First-principles data

DFT-r2SCAN predicts that a Ga atom (bonded to 4 O; 2.73 Å from the defect) at an O vacancy (charge +2; the missing O was bonded to 1 In, 1 Ga and 1 Zn; nearest metals Zn at 2.4 Å, In at 2.5 Å, Ga at 2.7 Å, Zn at 3.0 Å and In at 3.2 Å) in low-density a-InGaZnO₄ (ρ = 5.53 g/cm³) (remark: not checked against measurements; a learned potential made the glass; without the cell's charged background, about 0.2 eV higher per unit of positive charge; with the core hole its sign may differ) has an initial-state Ga 1s core-level binding energy shift relative to the Ga average in the defect-free film of 0.42 eV and a Ga 1s BE shift (initial state only, same atom, defective minus pristine) of 0.38 eV. binary-encounter-Bethe (BEB) theory on Hartree-Fock orbitals with an ωB97M-V threshold predicts that gaseous Sb(OMe)3 (name: trimethoxoantimony) (remark: not checked against measurements) has a maximum total EI cross section of 16.2 Å² and an electron energy at the ionization cross section maximum of 82 eV.